DFT results

Q: What does PET-OMat-S (machine-learned potential) give for monoclinic TiNb₃Hf₂C₆ (C2/m, No. 12)?
A: The average volume per atom is 11.6 Å3/atom.

Q: What does DFT-r2SCAN give for the (101) tetragonal Mn₂WTa₃ surface (P4/mmm, No. 123) (11.7 Å film)?
A: The E_surf is 2.90 J m⁻².

Q: What does DFT-r2SCAN give for Cu3AgZn2Si2Te8 (C2)?
A: The calculated band gap is 0.47 eV.

Task: estimate the DFT-r2SCAN result for cubic SnRu₂Zr (Fm3̄m, No. 225).
Answer: N(E) within ~0.4 eV of EF 0.198 states/eV per atom

Task: estimate the DFT-HSE06 result for Ti4FeZn (P4/mmm).
Answer: N(E) within ~0.2 eV of EF 0.452 states/eV per atom

Task: estimate the DFT-r2SCAN result for the (110) orthorhombic TiZrSi₄ surface (Pmma, No. 51) (7.6 Å film).
Answer: E_surf 1.66 J m⁻²

Q: What does DFT-PBEsol give for monoclinic Sn₂Au₃Sr (C2/m, No. 12)?
A: The average volume per atom is 22.5 Å3/atom.

Q: What does DFT-r2SCAN give for the (001) monoclinic Rh₂CrTe₄ surface (C2/m, No. 12) (5.9 Å film) (remark: doubtful: it includes the strain energy of another functional's geometry)?
A: The E_surf is 1.07 J m⁻².